Calculated properties

demicheleite-(Br) (BiSBr) (Pnma); r²SCAN; electron density-of-states effective mass: 1.37 m₀; smallest principal value of the conduction-band effective mass tensor: 0.28 m₀; electron effective mass in the heaviest direction: 1.21 m₀; energy of the next band above the CBM at the same k-point, relative to the CBM: 0.35 eV; valence-band DOS effective mass: 2.43 m₀; hole effective mass in the lightest direction: 0.97 m₀